First-principles data

compound  case  functional  remark  intrinsic coercive field from max. dE/dP along the path, forward switching [MV/cm]  intrinsic switching field from the maximum slope of the energy path, backward [MV/cm]
polar orthorhombic HfO2 whose cation sites are 12.5% Al and 6.25% Ti, with 3.12% of the O sites vacant to compensate  σ = 0, Hf26Al4Ti2O62 SQS (one configuration), homogeneous P reversal through P4_2/nmc  LDA  the same calculation in r2SCAN+rVV10 missed its lab check; the polar phase is strongly distorted; includes an atom's hop to another site; the tetragonal structure is distorted; real films switch at far lower fields  20.6  11.0
Hf0.5Zr0.5O2 (polar orthorhombic Pca2₁) doped with La on 6.25% of the cation sublattice and charge-balanced by vacancies on 1.56% of O sites  Hf15Zr15La2O63 SQS (one configuration), (111) film strained biaxially by +2%, collective polarization reversal, o-t-o path  LDA  the same calculation in r2SCAN+rVV10 missed its lab check; the tetragonal structure is distorted; real films switch at far lower fields  7.5  4.4
ZrO2 (polar orthorhombic Pca2₁) doped with Y on 6.25% of the cation sublattice and charge-balanced by vacancies on 1.56% of O sites  (001) layer under equibiaxial strain of -2%, one Zr30Y2O63 special quasi-random cell, domain-wall-free switching with interchange of spacer and polar sublayers  r2SCAN+rVV10  this method missed its lab check; real films switch at far lower fields  8.2  6.1
wz-Al0.75Sc0.25N with a cation-site La concentration of 8.33%  (0001) thin film, in-plane biaxial strain +2%, one Al32Sc12La4N48 quasirandom supercell, homogeneous ferroelectric switching along the path through the planar h-BN-like configuration  LDA  the same calculation in r2SCAN+rVV10 missed its lab check; real films switch at far lower fields  18.6  17.1
ZrO2 (polar orthorhombic Pca2₁) doped with Mg on 3.12% of the cation sublattice and charge-balanced by vacancies on 1.56% of O sites  (111) layer under equibiaxial strain of -1%, one Zr31MgO63 special quasi-random cell, domain-wall-free switching with interchange of spacer and polar sublayers  r2SCAN  the same calculation in r2SCAN+rVV10 missed its lab check; real films switch at far lower fields  8.4  5.5
polar orthorhombic Hf0.5Zr0.5O2 whose cation sites are 6.25% Gd and 3.12% Si, with 1.56% of the O sites vacant to compensate  stress-free, single Zr15Hf14Gd2SiO63 special quasirandom structure, collective polarization reversal through the Pbcm intermediate with oxygen crossing the cation planes  r2SCAN+rVV10  this method missed its lab check; real films switch at far lower fields  18.8  23.1